Q: What does r2SCAN meta-GGA give for Al2NiCuRh2 [Cmcm, No. 63]?
A: The density of states N(E) averaged over approximately EF ± 0.4 eV is 0.520 states/eV per atom and the ΔE relative to the Fmm2 configuration is -13.21 meV per atom.

Q: What does GGA-PBEsol give for YNbSe4 [C2/c]?
A: The density of states N(E) averaged over approximately EF ± 0.4 eV is 0.181 states/eV per atom.

Q: What does DFT-LDA give for NiRb3O2 [P4_2/mnm, No. 136] (without spin polarization)?
A: The density of states N(E) averaged over approximately EF ± 0.4 eV is 0.964 states/eV per atom.

Q: What does r2SCAN meta-GGA give for Al2Hg5 [C2/c, No. 15]?
A: The density of states N(E) averaged over approximately EF ± 0.4 eV is 0.334 states/eV per atom.

Task: estimate the GGA-PBEsol result for Ti7Ni6 [R-3m] (+1.5% biaxial strain in the (0001) plane).
Answer: density of states N(E) averaged over approximately EF ± 0.4 eV 1.234 states/eV per atom, elastic strain energy 5.102 meV per atom and average in-plane normal stress (+ tensile, − compressive) 3.941 GPa

Task: estimate the r2SCAN meta-GGA result for Ti2TaO6 [P312, No. 149].
Answer: density of states N(E) averaged over approximately EF ± 0.4 eV 0.436 states/eV per atom, spin polarisation in the vicinity of the Fermi level 68.99 %, maximum site-projected spin moment 0.503 Bohr magnetons and energy measured from that of the P-31m ordering with an unlike-pair fraction of 67% 53.16 meV per atom

Q: What does GGA-PBEsol give for GaAlZr12O2 [R-3, No. 148] (+1% equibiaxial strain in (0001))?
A: The density of states N(E) averaged over approximately EF ± 0.4 eV is 0.909 states/eV per atom, the elastic strain energy is 2.091 meV per atom and the average in-plane normal stress (+ tensile, − compressive) is 1.897 GPa.

Task: estimate the vdW-DF2 result for Ni7GeSi6 [P4/mmm].
Answer: density of states N(E) averaged over approximately EF ± 0.4 eV 0.357 states/eV per atom

Task: estimate the HSE06 hybrid DFT result for Ni2PtMnW2 [P4mm, No. 99] (-0.8% equibiaxial strain in (100)).
Answer: density of states N(E) averaged over approximately EF ± 0.4 eV 0.514 states/eV per atom and maximum site-projected spin moment 3.925 Bohr magnetons

Task: estimate the GGA-PBEsol result for CoNi12Ag3 [P4/mmm].
Answer: density of states N(E) averaged over approximately EF ± 0.4 eV 1.448 states/eV per atom, spin polarisation in the vicinity of the Fermi level -55.52 % and maximum site-projected spin moment 1.802 Bohr magnetons

Q: What does SOGGA give for AuUSb2 [P4/nmm, No. 129] (+1% equibiaxial strain in (001))?
A: The density of states N(E) averaged over approximately EF ± 0.4 eV is 1.667 states/eV per atom and the maximum site-projected spin moment is 2.175 Bohr magnetons.

Q: What does HSE06 hybrid DFT give for Al6Ga2N4Sb3As [Cm, No. 8]?
A: The density of states N(E) averaged over approximately EF ± 0.4 eV is 0.142 states/eV per atom.